Calculated properties

r2SCAN+rVV10 run on SnGe8Si3 (space group P1) finished: computed largest eigenvalue gap in the neighborhood of the Fermi level = 0.312 eV, computed HOMO-LUMO gap = 0.312 eV
PBEsol+SOC run on BaCo2Ge2 (space group I4/mmm) finished: average DOS within approximately ±0.2 eV of the Fermi level = 0.398 states/eV per atom